Nb3Ni3C in Fd-3m | DFT-PBEsol | magnetization M: 0.00 μB/atom
Nb3S6Ti in P6322 | r2SCAN+rVV10 (remark: the magnetic order is undecided) | magnetization M: 0.10 μB/atom